Compound; Space group; System; Method; Remark; Result
3C-silicon carbide; -; iron replacing silicon, q = -1, S = 5/2, without phonon–carrier scattering, n_def = 1×10²⁰ cm⁻³; r²SCAN + T-matrix and Boltzmann transport; "this method missed its lab check on dopants that give free carriers; the defect's scattering is probably a little low; leaves out scattering by the defect's spin or reorientation; may not be converged in the phonon mesh"; κ_lat at 300 K with the defect modeled as a pure force-constant perturbation 354 W/mK
monoclinic hafnia; -; oxygen vacancies, three-coordinate oxygen site, charge state +2, without electron-phonon scattering, orientationally averaged; HSE06 (partly with r²SCAN force constants) + T-matrix and Boltzmann transport; "the same calculation in r2SCAN missed its lab check on dopants that give free carriers; the defect's scattering is probably a little low; the host's anharmonic force constants fit less well than usual; a lower structure may have been missed; this charge state may not be the stable one"; "κL at 300 K with 1 × 10¹⁷ defects/cm³ 13.1 W/mK; 300 K lattice thermal conductivity at a defect density of 1E18 cm-3 13.0 W/mK; phononic thermal conductivity at 300 K with 1 × 10¹⁹ defects per cubic centimetre 12.7 W/mK; lattice thermal conductivity κL (300 K, 1e20 defects/cm³) 10.7 W/mK; κph (T = 300 K, n_def = 1 × 10²¹ cm⁻³) 5.90 W/mK"
wurtzite beryllium oxide; P6_3mc; hydrogen at an interstitial site, charge state +1, free-carrier scattering neglected, defect concentration 1 × 10²⁰ cm⁻³, directionally averaged; r²SCAN + T-matrix and Boltzmann transport; "this method missed its lab check on dopants that give free carriers; the defect's scattering is probably a little low; rough, as an atom is too loosely held to be harmonic"; "lattice thermal conductivity at 300 K with a boundary scattering length of 20 nm 43.8 W/mK; lattice thermal conductivity at 300 K with a boundary scattering length of 100 nm 92.8 W/mK; lattice thermal conductivity at 300 K with a boundary scattering length of 1000 nm 139 W/mK"
zinc-blende AlAs; F-43m; interstitial H, charge -1, no free-carrier scattering, 1e20 defects/cm³; r²SCAN + T-matrix and Boltzmann transport; "this method missed its lab check on dopants that give free carriers; the defect's scattering is probably a little low"; "lattice thermal conductivity at 300 K with a boundary scattering length of 20 nm 7.09 W/mK; lattice thermal conductivity at 300 K with a boundary scattering length of 100 nm 15.2 W/mK; lattice thermal conductivity at 300 K with a boundary scattering length of 1000 nm 29.1 W/mK"
α-gallium(III) oxide; -; zirconium replacing gallium, charge state +1, free-carrier scattering neglected, defect concentration 1 × 10²⁰ cm⁻³, directionally averaged; PBEsol (partly with r²SCAN force constants) + T-matrix and Boltzmann transport; "the same calculation in r2SCAN missed its lab check on dopants that give free carriers; the defect's scattering is probably a little low"; κ_lat at 300 K with the defect modeled as a pure force-constant perturbation 14.3 W/mK
diamond-cubic germanium; -; arsenic at a substitutional site, q = +1, defect density 1×10²⁰ cm⁻³, without phonon-carrier scattering; r²SCAN + T-matrix and Boltzmann transport; this method missed its lab check on dopants that give free carriers; "lattice thermal conductivity at 300 K with a boundary scattering length of 20 nm 8.25 W/mK; lattice thermal conductivity at 300 K with a boundary scattering length of 100 nm 18.8 W/mK; lattice thermal conductivity at 300 K with a boundary scattering length of 1000 nm 35.4 W/mK"
beta-silicon nitride; -; lithium replacing silicon, charge state -3, free-carrier scattering neglected, directionally averaged; r²SCAN + T-matrix and Boltzmann transport; "this method missed its lab check on dopants that give free carriers; the defect's scattering is probably a little low; this method makes the pure crystal's conductivity far too high"; "κL at 300 K with 1 × 10¹⁷ defects/cm³ 205 W/mK; 300 K lattice thermal conductivity at a defect density of 1E18 cm-3 202 W/mK; phononic thermal conductivity at 300 K with 1 × 10¹⁹ defects per cubic centimetre 179 W/mK; lattice thermal conductivity κL (300 K, 1e20 defects/cm³) 106 W/mK; κph (T = 300 K, n_def = 1 × 10²¹ cm⁻³) 41.6 W/mK"
rocksalt magnesium oxide; -; manganese replacing magnesium, uncharged, 5 unpaired e⁻; HSE06 (partly with r²SCAN force constants) + T-matrix and Boltzmann transport; "the same calculation in r2SCAN missed its lab check; leaves out scattering by the defect's spin or reorientation"; "κL at 300 K with 1 × 10¹⁷ defects/cm³ 54.8 W/mK; 300 K lattice thermal conductivity at a defect density of 1E18 cm-3 54.7 W/mK; phononic thermal conductivity at 300 K with 1 × 10¹⁹ defects per cubic centimetre 53.5 W/mK; lattice thermal conductivity κL (300 K, 1e20 defects/cm³) 46.8 W/mK; κph (T = 300 K, n_def = 1 × 10²¹ cm⁻³) 29.4 W/mK"
2H-aluminum nitride; -; magnesium replacing aluminum, charge state -1, free-carrier scattering neglected, defect concentration 1 × 10²⁰ cm⁻³, directionally averaged; HSE06 (partly with r²SCAN force constants) + T-matrix and Boltzmann transport; the same calculation in r2SCAN missed its lab check on dopants that give free carriers; LTC at 300 K with the defect modelled solely by its mass difference ΔM 338 W/mK
zincblende gallium phosphide; F-43m; yttrium replacing gallium, with 1 × 10²⁰ cm⁻³ of charge-neutral defects; r²SCAN + T-matrix and Boltzmann transport; this method missed its lab check; "LTC at 300 K with the defect modelled solely by its mass difference ΔM 90.3 W/mK; κ_lat at 300 K with the defect modeled as a pure force-constant perturbation 34.3 W/mK"
rutile tin dioxide; -; tungsten replacing tin, charge state +2, free-carrier scattering neglected, directionally averaged; HSE06 (partly with r²SCAN force constants) + T-matrix and Boltzmann transport; "the same calculation in r2SCAN missed its lab check on dopants that give free carriers; the defect's scattering is probably a little low; the change in the bonds probably reaches beyond the atoms calculated"; "κL at 300 K with 1 × 10¹⁷ defects/cm³ 47.7 W/mK; 300 K lattice thermal conductivity at a defect density of 1E18 cm-3 47.4 W/mK; phononic thermal conductivity at 300 K with 1 × 10¹⁹ defects per cubic centimetre 44.9 W/mK; lattice thermal conductivity κL (300 K, 1e20 defects/cm³) 32.8 W/mK; κph (T = 300 K, n_def = 1 × 10²¹ cm⁻³) 15.0 W/mK"
cubic diamond (carbon); -; lithium at an interstitial site, q = +1, defect density 1×10²⁰ cm⁻³, without phonon-carrier scattering; r²SCAN + T-matrix and Boltzmann transport; this method missed its lab check on dopants that give free carriers; "lattice thermal conductivity at 300 K with a boundary scattering length of 20 nm 68.6 W/mK; lattice thermal conductivity at 300 K with a boundary scattering length of 100 nm 223 W/mK; lattice thermal conductivity at 300 K with a boundary scattering length of 1000 nm 637 W/mK"
alpha-Al2O3; R-3c; N on O's site, neutral, 1 unpaired electron, 1e20 defects/cm³, averaged over directions; PBEsol (partly with r²SCAN force constants) + T-matrix and Boltzmann transport; "the same calculation in r2SCAN missed its lab check; leaves out scattering by the defect's spin or reorientation"; "lattice thermal conductivity at 300 K with a boundary scattering length of 20 nm 12.3 W/mK; lattice thermal conductivity at 300 K with a boundary scattering length of 100 nm 20.6 W/mK; lattice thermal conductivity at 300 K with a boundary scattering length of 1000 nm 30.1 W/mK"
rhombohedral indium gallium zinc oxide; R3m; arsenic replacing gallium, modeled as ordered, q = +2 defects at 1E20/cm³, no phonon scattering by electrons or holes; r²SCAN + T-matrix and Boltzmann transport; "this method missed its lab check on dopants that give free carriers; the defect's scattering is probably a little low; the real, disordered material conducts heat much less well"; "κL (⊥ c, 300 K) 24.3 W/mK; lattice contribution to the thermal conductivity in the c direction at 300 K 18.6 W/mK"
zincblende GeSi; -; yttrium replacing silicon, 1×10²⁰ cm⁻³ of off-center yttrium in the +1 charge state, ordered host model, no scattering by free electrons or holes; HSE06 (partly with r²SCAN force constants) + T-matrix and Boltzmann transport; "the same calculation in r2SCAN missed its lab check on dopants that give free carriers; rough, as its electronic state depends on the k-points; the real, disordered material conducts heat much less well"; "lattice thermal conductivity at 300 K with a boundary scattering length of 20 nm 6.47 W/mK; lattice thermal conductivity at 300 K with a boundary scattering length of 100 nm 11.1 W/mK; lattice thermal conductivity at 300 K with a boundary scattering length of 1000 nm 16.3 W/mK"
diamond cubic Si; Fd-3m; Sn on Si's site, neutral, 1e20 defects/cm³; HSE06 (partly with r²SCAN force constants) + T-matrix and Boltzmann transport; the same calculation in r2SCAN missed its lab check; "LTC at 300 K with the defect modelled solely by its mass difference ΔM 80.2 W/mK; κ_lat at 300 K with the defect modeled as a pure force-constant perturbation 153 W/mK"
zincblende gallium antimonide; -; tin replacing gallium, defect charge +1, carrier-phonon scattering not included; PBEsol (partly with r²SCAN force constants) + T-matrix and Boltzmann transport; "the same calculation in r2SCAN missed its lab check on dopants that give free carriers; the defect's scattering is probably a little low; the host's gap nearly or wholly closes in this functional"; "κL at 300 K with 1 × 10¹⁷ defects/cm³ 29.9 W/mK; 300 K lattice thermal conductivity at a defect density of 1E18 cm-3 29.8 W/mK; phononic thermal conductivity at 300 K with 1 × 10¹⁹ defects per cubic centimetre 29.0 W/mK; lattice thermal conductivity κL (300 K, 1e20 defects/cm³) 23.6 W/mK; κph (T = 300 K, n_def = 1 × 10²¹ cm⁻³) 12.9 W/mK"
wurtzite gallium nitride; -; zinc replacing gallium, charge state -1, free-carrier scattering neglected, defect concentration 1 × 10²⁰ cm⁻³, directionally averaged; r²SCAN + T-matrix and Boltzmann transport; "this method missed its lab check on dopants that give free carriers; the defect's scattering is probably a little low"; "lattice thermal conductivity at 300 K with a boundary scattering length of 20 nm 18.9 W/mK; lattice thermal conductivity at 300 K with a boundary scattering length of 100 nm 48.9 W/mK; lattice thermal conductivity at 300 K with a boundary scattering length of 1000 nm 109 W/mK"
zincblende indium arsenide; -; calcium replacing indium, defect charge -1, carrier-phonon scattering not included; PBEsol (partly with r²SCAN force constants) + T-matrix and Boltzmann transport; "the same calculation in r2SCAN missed its lab check on dopants that give free carriers; the defect's scattering is probably a little low; the host's gap nearly or wholly closes in this functional"; "κL at 300 K with 1 × 10¹⁷ defects/cm³ 20.7 W/mK; 300 K lattice thermal conductivity at a defect density of 1E18 cm-3 20.1 W/mK; phononic thermal conductivity at 300 K with 1 × 10¹⁹ defects per cubic centimetre 16.4 W/mK; lattice thermal conductivity κL (300 K, 1e20 defects/cm³) 9.56 W/mK; κph (T = 300 K, n_def = 1 × 10²¹ cm⁻³) 4.28 W/mK"
wurtzite ZnO; P63mc; B on Zn's site, charge +1, no free-carrier scattering, 1e20 defects/cm³, averaged over directions; PBEsol (partly with r²SCAN force constants) + T-matrix and Boltzmann transport; "the same calculation in r2SCAN missed its lab check on dopants that give free carriers; the defect's scattering is probably a little low"; κ_lat at 300 K with the defect modeled as a pure force-constant perturbation 36.5 W/mK
zincblende gallium arsenide; -; ruthenium replacing gallium, defect charge +1, carrier-phonon scattering not included; PBEsol (partly with r²SCAN force constants) + T-matrix and Boltzmann transport; "the same calculation in r2SCAN missed its lab check on dopants that give free carriers; the defect's scattering is probably a little low; from a small supercell, whose images affect the defect strongly"; "κL at 300 K with 1 × 10¹⁷ defects/cm³ 35.9 W/mK; 300 K lattice thermal conductivity at a defect density of 1E18 cm-3 35.8 W/mK; phononic thermal conductivity at 300 K with 1 × 10¹⁹ defects per cubic centimetre 35.0 W/mK; lattice thermal conductivity κL (300 K, 1e20 defects/cm³) 29.4 W/mK; κph (T = 300 K, n_def = 1 × 10²¹ cm⁻³) 16.3 W/mK"
cubic aluminum antimonide; F-43m; tin replacing aluminum, defect charge +1, carrier-phonon scattering not included; HSE06 (partly with r²SCAN force constants) + T-matrix and Boltzmann transport; "the same calculation in r2SCAN missed its lab check on dopants that give free carriers; the defect's scattering is probably a little low"; "κL at 300 K with 1 × 10¹⁷ defects/cm³ 68.5 W/mK; 300 K lattice thermal conductivity at a defect density of 1E18 cm-3 67.4 W/mK; phononic thermal conductivity at 300 K with 1 × 10¹⁹ defects per cubic centimetre 59.0 W/mK; lattice thermal conductivity κL (300 K, 1e20 defects/cm³) 33.5 W/mK; κph (T = 300 K, n_def = 1 × 10²¹ cm⁻³) 12.5 W/mK"
zinc-blende InP; F-43m; Mg on In's site, charge -1, no free-carrier scattering, 1e20 defects/cm³; r²SCAN + T-matrix and Boltzmann transport; "this method missed its lab check on dopants that give free carriers; the defect's scattering is probably a little low; the change in the bonds probably reaches beyond the atoms calculated"; κ_lat at 300 K with the defect modeled as a pure force-constant perturbation 47.3 W/mK
w-indium nitride; -; arsenic replacing indium, charge state +2, free-carrier scattering neglected, defect concentration 1 × 10²⁰ cm⁻³, directionally averaged; PBEsol (partly with r²SCAN force constants) + T-matrix and Boltzmann transport; "the same calculation in r2SCAN missed its lab check on dopants that give free carriers; the host's gap nearly or wholly closes in this functional"; LTC at 300 K with the defect modelled solely by its mass difference ΔM 87.7 W/mK